First-principles data

With SevenNet-0 (machine-learned potential), we obtain for Ta4Ti2SnPb (C2) a bulk elastic modulus of 152 GPa.

With PET-OMat-S (machine-learned potential), we obtain for ZrSnTe10 (Amm2) (remark: doubtful: it includes the strain energy of another functional's geometry) a mixing enthalpy with respect to Cmcm ZrTe5 and Cmcm SnTe5 of 12.53 meV atom⁻¹.

With r²SCAN+rVV10, we obtain for a (010)-oriented surface of InAl2AsSb2 (Imm2) (6.5 Å film) an ionization energy of 5.3 eV.

Calculations on MgInSiN3 (Cc) with HSE06 yield a V/N of 12 A^3/atom.

Calculations on a film, in (110) orientation, of Zr3Fe2Rh (about 9 Å thick ({110} on the underlying cubic axes)) with PBEsol yield a magnetic moment of 0.0 μ_B/atom.

With PET-MAD-S 1.6 (machine-learned potential), we obtain for Y2AgSn (P4/mmm) an E_f of -0.6 eV/atom.

With PET-OMat-S (machine-learned potential), we obtain for Cs4In2SeCl9 (Cm) (close pair) an energy change ΔE on forming the pair from isolated defects of -2.168 eV.

With HSE06, we obtain for a neutral In-site vacancy (V_In) (site 1 of 2) in In2Ga3BAs6 (Pmm2) (24-atom cell) a calculated HOMO-LUMO gap of 0.000 eV.

Calculations on a substitutional Ni impurity at the Pt site (Ni_Pt) in Sr2PtPd3 (R-3m) (1 in 4) with r2SCAN yield a N(E) within ~0.4 eV of E_F of 0.447 states/eV per atom.

With PBEsol, we obtain for CaMg3B16 (Pm) a V/N of 9 A^3/atom.

With LDA, we obtain for Zn at a substitutional site (Zn_Ge) in diamond-cubic germanium (Fd-3m) (1 in 54) (remark: doubtful: it includes the strain energy of another functional's geometry) a substitution energy of 1.0 eV.

Calculations on Ru2NiCu5 (P3m1) with r2SCAN yield a V/N of 12 A^3/atom.

Calculations on a neutral Cr-site vacancy (V_Cr) in TiCrAl6 (P4/mmm) (32-atom cell) with r2SCAN yield a N(E) within ~0.4 eV of E_F of 0.333 states/eV per atom, a spin polarization near the Fermi level of -20.59 %, a net μ_spin per cell of 4.973 μB and a maximum local spin moment of 2.706 μB.

With HSE06, we obtain for a substitutional Rh impurity at the Sr site (Rh_Sr) (17-fold site) in beta-distrontium silicate (P21/c) (1 in 8) a calculated largest gap near E_F of 2.711 eV, a calculated HOMO-LUMO gap of 2.711 eV, a net μ_spin per cell of 3 μB and a maximum local spin moment of 2.157 μB.

With MACE-MPA-0 (machine-learned potential), we obtain for a substitutional Sb impurity at the Sn site (Sb_Sn) in VSnS2Se2 (P-3m1) (1 in 4) (remark: doubtful: it includes the strain energy of another functional's geometry) a substitution energy of 0.8 eV.

Calculations on a neutral Se-site vacancy (V_Se) (site 3 of 6) in NbMo3Se6Te2 (P3m1) (36-atom cell, from the pure elements) with HSE06 (remark: doubtful: it includes the strain energy of another functional's geometry) yield an energy of formation of 3.2 eV.

Calculations on Zr3TaC2N2 (R-3m) with r2SCAN yield a unit cell dimension a of 3.240 Å and a lattice constant c of 31.78 Å.

Calculations on a substitutional Ta impurity at the Cu site (Ta_Cu) in auricupride (AuCu3) (1 in 24) with PET-OMAD-S (machine-learned potential) yield a substitution energy of 0.6 eV.

Calculations on a neutral N interstitial (N_i) in Au2AgTe4 (C2/c) (28-atom cell) with r²SCAN+D4 yield a N(E) within ~0.4 eV of E_F of 0.367 states/eV per atom.

With PBEsol, we obtain for Y6Si2AsTe3 (P-1) a N(E) within ~0.4 eV of E_F of 0.247 states/eV per atom.

Calculations on a substitutional Ta impurity at the Nb site (Ta_Nb) (site 1 of 2) in Hf2Nb3C5 (C2/m) (1 in 9) with HSE06 yield a N(E) within ~0.4 eV of E_F of 0.232 states/eV per atom.

Calculations on a neutral O-site vacancy (V_O) (6-fold site) in Sr2CrTaO6 (I4/m) (30-atom cell, from the pure elements) with r²SCAN+rVV10 (remark: not the ground state; doubtful: it includes the strain energy of another functional's geometry) yield an energy of formation of 6.4 eV.

With r2SCAN, we obtain for a (010) film of SrMg5In6 (about 7 Å thick ({110} on the underlying tetragonal axes), with Sn for the outermost In) an electron work function of 4.1 eV.

Calculations on Br substituting for Te (next to 3 Au, 1 Sb and 2 Sn) in AuSnSbTe3 (P21/m) (1 in 12) with HSE06 yield a calculated largest gap near E_F of 0.580 eV and a calculated HOMO-LUMO gap of 0.000 eV.